Calculated properties

formula & space group & method & distance to the next valence band [eV] \\
\hline
K₂HfTeSe₂ & Cmcm & r2SCAN+rVV10 & 0.40 \\
LaCuSnS₃ & P2₁/m & r2SCAN & 0.13 \\
Sr₃Co(CN)₃ & P6₃/m & r2SCAN & 0.00 \\
SrLaPSe & R3m & r2SCAN+rVV10 & 0.00 \\
K₃NaTl₄Br₈ & R3̄m & r2SCAN+rVV10 & 0.12 \\
C₆H₁₀O₃ & P3₂ & r2SCAN+rVV10 & 0.03 \\
Al3H7S & P3m1 & r2SCAN+rVV10 & 0.26 \\
CsAcTiS₄ & P2₁/m & r2SCAN+rVV10 & 0.02 \\
niocalite Ca₇NbSi₄O₁₇F & - & r2SCAN & 0.00 \\
C20H14BrClN2O2 & P-1 & r2SCAN+rVV10 & 0.01 \\
PbHgTc₂O₈ & R3̄m & r2SCAN & 1.82 \\
SrGaH₄I & C2/m & r2SCAN & 0.28 \\